DFT results

Pt2Si (space group I4/mmm), in tension along [001], other stresses relaxed by r²SCAN (remark: past the first instability in r2SCAN) -> interatomic distance for the most elongated Pt–Pt neighbor pair under 47.5% tensile strain 4.395 Å